Calculated properties

TM predicts that Ba2TiMnSe6 (space group P-3m1) has a net magnetic moment μ of 0.28 Bohr magnetons per atom. PET-OMat-S (machine-learned potential) gives Ti3Ru2Au (space group P4/mmm) a K0 of 173 GPa.